vertical BiOCl/MgAl2Se4 heterostructure of monolayers
functional: HSE06 with r2SCAN's spin-orbit shift
computed lower sheet's gap: 2.10 eV
computed upper sheet's gap: 3.51 eV